Calculated properties

| Compound | Symmetry | Case | Functional | N(E) within ~0.4 eV of EF [states/eV per atom] | E(ε) − E(0) [meV atom⁻¹] | Average in-plane stress (tensile positive) [GPa] |
|---|---|---|---|---|---|---|
| Sc4Hf2TlIn | P4/mmm | -0.75% biaxial strain in the (001) plane | r²SCAN | 0.948 | 0.595 | -0.499 |